Calculations on trigonal SnTiS₄ (space group P3̄m1) (+2.4% biaxial strain in the (0001) plane) with PET-MAD-S 1.6+D3(BJ) (machine-learned potential) (remark: without LO-TO splitting) yield a highest zone-center phonon of 368 cm⁻¹.
With WC, we obtain for monoclinic Al₃Cu₃Ag₂ (space group C2/m) a density of states within about 0.2 eV of the Fermi level of 0.226 states/eV per atom.
With PBE+D3(BJ), we obtain for trigonal AlBAs₂ (space group P3̄m1) a volume of 17.4 Å³ per atom.
With RPBE, we obtain for trigonal Nb₂MgSr₃O₉ (space group P3̄m1) a calculated band gap of 2.78 eV.
Calculations on trigonal ordered Sc₀.₅Al₀.₅N (space group P3m1) with PET-MAD-S 1.6 (machine-learned potential) (remark: without LO-TO splitting) yield a highest zone-center phonon of 705 cm⁻¹.
Calculations on CoV3O7 (space group R-3) with PBE+U yield a largest spin moment on one atom of 2.670 μB.
In experiments on Si0.5Ge0.5 (alloy, amorphous), the optical gap is 1.45 eV (film, hydrogenated a-Si,Ge:H, about 50 at.% Ge, glow discharge, Tauc plot). Calculations on monoclinic ordered Si₀.₅Ge₀.₅ (space group Cm) with r2SCAN yield a calculated band gap of 0.70 eV.
With PBE, we obtain for trigonal SnEuN₂ (space group P3m1) (remark: doubtful: the average over energy may be far from the value at the Fermi level itself, and can even change the other way) a density of states within about 0.2 eV of the Fermi level of 1.084 states/eV per atom.